First-principles data

With Boltzmann equation in r²SCAN, we obtain for ZnGe5As2 [P-4m2, #115] (temperature: 150) (remark: without scattering by electrons) a direction-averaged lattice contribution to the thermal conductivity at 150 K from Boltzmann transport theory at the r2SCAN level of 62.80 W/m·K, a lattice contribution to the thermal conductivity along the least conducting axis at 150 K, calculated by solving the BTE with the r²SCAN functional of 50.28 W/m·K and a ratio of maximum to minimum directional lattice thermal conductivity at 150 K from the Boltzmann transport equation with the r2SCAN functional of 1.37.